DFT results

crystal & symmetry & system & functional & density of states within about 0.2 eV of the Fermi energy [states/eV per atom] \\
\hline
hexagonal TiHfN2(11-20) surface & P-6m2 & 9.1 Å slab & PBE & 0.582 \\
hexagonal SnCu3(0001) surface & P63/mmc & 4.2 Å slab & PBEsol & 0.512 \\